Calculated properties

Calculations on lithium aluminum selenide (I-42d, No. 122) with HSE06 hybrid DFT yield a cell length a of 5.863 Å, a unit-cell parameter c of 10.77 Å, a theoretical density of 3.442 g/cm^3, an average distance from each atom to its closest neighbor of 2.434 Å, a shortest Li–X distance (X in the first shell) of 2.555 Å and a longest Li bond length in the first coordination shell of 2.555 Å.

Calculations on In$_2$Ga$_3$As$_2$Bi$_3$ (Imm2, No. 44) (-0.75% (001) biaxial strain) with r2SCAN meta-GGA yield a cell length a of 4.371 Å, a b of 4.382 Å, a unit-cell parameter c of 31.63 Å, a theoretical density of 6.665 g/cm^3, an average distance from each atom to its closest neighbor of 2.659 Å and a shortest In–X distance (X in the first shell) of 2.665 Å.

Calculations on Ni$_2$Te$_3$ (R-3m, No. 166) (at 4.5 gigapascals) with r2SCAN+rVV10 yield a cell length a of 3.793 Å, a unit-cell parameter c of 48.35 Å, a theoretical density of 8.274 g/cm^3, an average distance from each atom to its closest neighbor of 2.507 Å and a ⟨d$_{NN}$⟩ (Te site, 3-fold coordination) of 2.520 Å. In experiments on NiTe1.5 (alloy) at ambient pressure, the density is 7.87 g/cm³ (powder, X-ray density).

Calculations on RuGe$_4$ (P3$_1$21, No. 152) with r2SCAN meta-GGA yield a cell length a of 6.177 Å, a unit-cell parameter c of 7.900 Å, a theoretical density of 7.473 g/cm^3 and an average distance from each atom to its closest neighbor of 2.519 Å.

Calculations on Ta2V2Si4As3P (I4mm) with r2SCAN meta-GGA yield a cell length a of 4.851 Å, a unit-cell parameter c of 15.23 Å, a theoretical density of 7.707 g/cm^3 and an average distance from each atom to its closest neighbor of 2.545 Å.

Calculations on La$_2$Au$_6$Al (P-3m1, No. 164) (uniaxial [0001] strain of -0.8%) with r2SCAN meta-GGA yield a cell length a of 6.384 Å, a unit-cell parameter c of 5.523 Å, a theoretical density of 12.66 g/cm^3, an average distance from each atom to its closest neighbor of 2.729 Å, a shortest Au–X distance (X in the first shell) of 2.606 Å and a longest Au bond length in the first coordination shell of 3.427 Å.

With r2SCAN+D3(BJ), we obtain for C2N2Te3 (Pnma) a cell length a of 10.20 Å, a b of 14.66 Å, a unit-cell parameter c of 4.784 Å, a theoretical density of 4.037 g/cm^3, an average distance from each atom to its closest neighbor of 1.643 Å and a shortest Te–X distance (X in the first shell) of 2.059 Å.

With r2SCAN meta-GGA, we obtain for copper germanate (P2$_1$/c, No. 14) (-1.5% (001) biaxial strain) a cell length a of 4.800 Å, a b of 6.632 Å, a unit-cell parameter c of 6.380 Å, a theoretical density of 6.037 g/cm^3, an average distance from each atom to its closest neighbor of 1.835 Å and a shortest O–X distance (X in the first shell) of 1.788 Å. Experimentally, unstrained CuGeO3 (Pmma) has a density of 5.11 g/cm³.

Calculations on Mn2HfTeO8 (Cmmm) (no spin) with DFT (PBEsol) yield a cell length a of 6.500 Å, a b of 6.464 Å, a unit-cell parameter c of 6.174 Å, a theoretical density of 6.965 g/cm^3 and an average distance from each atom to its closest neighbor of 1.936 Å.

With HSE06 hybrid DFT, we obtain for TaNb3O8F4 (Pmm2) a cell length a of 5.612 Å, a b of 7.619 Å, a unit-cell parameter c of 5.632 Å, a theoretical density of 4.576 g/cm^3 and an average distance from each atom to its closest neighbor of 1.931 Å.

With HSE06 hybrid DFT, we obtain for RbCuWO$_4$ (I-4, No. 82) (+3% (001) biaxial strain) a cell length a of 6.093 Å, a unit-cell parameter c of 7.679 Å, a theoretical density of 4.624 g/cm^3, an average distance from each atom to its closest neighbor of 2.018 Å, a shortest Rb–X distance (X in the first shell) of 3.138 Å and a longest Rb bond length in the first coordination shell of 3.163 Å.

Calculations on 6H-silicon carbide (relaxed from P63mc) with r2SCAN meta-GGA yield a cell length a of 3.078 Å, a unit-cell parameter c of 15.11 Å, a theoretical density of 3.222 g/cm^3, an average distance from each atom to its closest neighbor of 1.885 Å and a shortest interatomic distance involving Si of 1.884 Å. In experiments on SiC (P63mc), a = 3.082, c = 15.118 Å (6H, 298 K) and the density is 3.21 g/cm³ (6H, calculated from cell, X-ray).

With r2SCAN meta-GGA, we obtain for Mg$_3$La$_4$Ge (P4/mmm, No. 123) (+0.5% (110) biaxial strain) a cell length a of 3.996 Å, a unit-cell parameter c of 15.20 Å, a theoretical density of 4.798 g/cm^3, an average distance from each atom to its closest neighbor of 3.306 Å, a shortest Mg–X distance (X in the first shell) of 3.417 Å and a longest Mg bond length in the first coordination shell of 3.996 Å.

Calculations on chromium (Im-3m, No. 229) with r2SCAN meta-GGA yield a cell length a of 2.819 Å, a theoretical density of 7.705 g/cm^3, an average distance from each atom to its closest neighbor of 2.442 Å and a shortest interatomic distance involving Cr of 2.442 Å. Measurements on it find a = 2.88 Å (bcc, 298 K) and a density of 7.19 g/cm³ (wrought metal).

With r2SCAN meta-GGA, we obtain for Nb$_7$Ge (I4/mmm, No. 139) (uniaxial [110] strain of -3%) a cell length a of 4.614 Å, a unit-cell parameter c of 13.22 Å, a theoretical density of 8.536 g/cm^3, an average distance from each atom to its closest neighbor of 2.822 Å, a shortest Ge–X distance (X in the first shell) of 2.848 Å and a longest Ge bond length in the first coordination shell of 2.848 Å.

Calculations on NiOF$_3$ (C2/m, No. 12) (uniaxial [010] strain of -1.6%) with r2SCAN+rVV10 yield a cell length a of 11.87 Å, a b of 2.952 Å, a unit-cell parameter c of 7.122 Å, a theoretical density of 3.631 g/cm^3, an average distance from each atom to its closest neighbor of 1.723 Å and a shortest F–X distance (X in the first shell) of 1.765 Å.